DFT results

| formula | symmetry | case | theory | remark | result |
|---|---|---|---|---|---|
| Ag2 Co2 Cu1 | #107 | - | GGA-PBEsol | - | density of states within about 0.2 eV of the Fermi level 0.583 states/eV per atom; spin polarisation near the Fermi level -50.78 %; largest spin moment on one atom 1.700 μB |
| TiNi4Al5 | P4/mmm | - | PBEsol+SOC | - | density of states within about 0.2 eV of the Fermi level 0.503 states/eV per atom |
| Ag2 C1 Ta2 | #166 | - | r2SCAN meta-GGA | - | density of states within about 0.2 eV of the Fermi level 0.502 states/eV per atom; shear modulus (Hill average) 46.69 GPa; Young's modulus (Hill average) 127.7 GPa; elastic constant C11 248.6 GPa; elastic constant C12 148.3 GPa; elastic constant C13 108.6 GPa |
| TiMn2Se6 | P-3m1 | - | r2SCAN+rVV10 | - | density of states within about 0.2 eV of the Fermi level 0.284 states/eV per atom; spin polarisation near the Fermi level 63.63 %; largest spin moment on one atom 3.380 μB |
| Ag2 Br6 Mo1 | #148 | - | r2SCAN+rVV10 | - | density of states within about 0.2 eV of the Fermi level 0.555 states/eV per atom; spin polarisation near the Fermi level 96.26 %; largest spin moment on one atom 2.076 μB |
| AlB2-type yttrium disilicide | - | -2% axial strain in the [0001] direction | DFT-LDA | - | density of states within about 0.2 eV of the Fermi level 0.577 states/eV per atom; mean Fermi velocity 7.008 10⁵ m/s |
| Ga1 Sb1 Sc2 | #63 | - | GGA-PBEsol | - | density of states within about 0.2 eV of the Fermi level 0.520 states/eV per atom |
| Ti2Fe | I4/mmm | +1% biaxial strain in the (110) plane | optB88-vdW | - | density of states within about 0.2 eV of the Fermi level 1.182 states/eV per atom; mean Fermi velocity 2.453 10⁵ m/s |
| Ag1 Cu4 Ni3 | #10 | - | mBEEF | - | density of states within about 0.2 eV of the Fermi level 0.552 states/eV per atom; spin polarisation near the Fermi level -39.90 %; largest spin moment on one atom 0.721 μB |
| Fe1 S2 Se2 W1 | #12 | lattice parameters set to SnWS2Se2 values | r2SCAN meta-GGA | - | density of states within about 0.2 eV of the Fermi level 0.591 states/eV per atom; largest spin moment on one atom 3.566 μB |
| O1 P3 Ta1 Y2 | #71 | - | DFT-LDA | - | density of states within about 0.2 eV of the Fermi level 0.140 states/eV per atom |
| Si2 W3 | #127 | lattice parameters set to Nb3Si2 values | WC | - | density of states within about 0.2 eV of the Fermi level 0.686 states/eV per atom |
| Hf1 Se1 Te1 | #71 | at p = 4.5 GPa | rVV10 | - | density of states within about 0.2 eV of the Fermi level 0.077 states/eV per atom |
| Ba2Zn2Sn | C2/c | on the lattice of Ba2Au2Sn | HISS | - | density of states within about 0.2 eV of the Fermi level 0.558 states/eV per atom |
| V8Ni | I4/mmm | - | GGA-PBEsol | - | density of states within about 0.2 eV of the Fermi level 1.010 states/eV per atom; shear modulus (Hill average) 62.15 GPa; Young's modulus (Hill average) 169.3 GPa; elastic constant C11 312.7 GPa; elastic constant C12 156.7 GPa; elastic constant C13 148.2 GPa |
| B1 terbium monotelluride | - | +1% (110) biaxial strain | LDA (VWN) | - | density of states within about 0.2 eV of the Fermi level 7.692 states/eV per atom; mean Fermi velocity 0.446 10⁵ m/s; spin polarisation near the Fermi level -94.67 %; largest spin moment on one atom 5.595 μB |
| Ga2 La1 | #191 | - | AM05 | - | density of states within about 0.2 eV of the Fermi level 0.562 states/eV per atom; mean Fermi velocity 4.516 10⁵ m/s |
| Bi2 Sc1 Te4 | #166 | - | r2SCAN+rVV10 | - | density of states within about 0.2 eV of the Fermi level 0.627 states/eV per atom |
| Cu4 Ni1 S5 | #82 | - | BEEF-vdW | - | density of states within about 0.2 eV of the Fermi level 0.901 states/eV per atom |
| Cr1 N4 V2 W1 | #65 | - | HSE06 hybrid DFT | doubtful: the average over energy may be far from the value at the Fermi level itself, and can even change the other way | density of states within about 0.2 eV of the Fermi level 0.138 states/eV per atom; spin polarisation near the Fermi level -14.92 % |
| S2 Se2 Sn1 Zr1 | #8 | - | vdW-DF | - | density of states within about 0.2 eV of the Fermi level 0.171 states/eV per atom |
| Fe1 S5 Ta2 Te1 | #8 | - | rVV10 | - | density of states within about 0.2 eV of the Fermi level 0.352 states/eV per atom; spin polarisation near the Fermi level -50.56 %; largest spin moment on one atom 2.135 μB |
| NbRu5Al4 | P4/mmm | at 1.5 GPa | DFT-LDA | - | density of states within about 0.2 eV of the Fermi level 0.623 states/eV per atom |
| Mg2SnHg2S5 | R3m | at 12 GPa | r2SCAN meta-GGA | - | density of states within about 0.2 eV of the Fermi level 0.138 states/eV per atom |